Calculated properties

GGA-PBE predicts that BaCuP (#194) has an average DOS within approximately ±0.4 eV of the Fermi level of 0.212 states/eV per atom.
GGA-PBEsol predicts that GaBSb₂ (#160) has an average DOS within approximately ±0.4 eV of the Fermi level of 0.082 states/eV per atom.